crystal & space group & system & functional & density of states within about 0.4 eV of the Fermi level [states/eV per atom] \\
\hline
rhombohedral Li$_{2}$Si & R$\bar{3}$m, no. 166 & Zn-on-Li substitution (11-fold site), 1 in 16 & PBEsol & 0.197 \\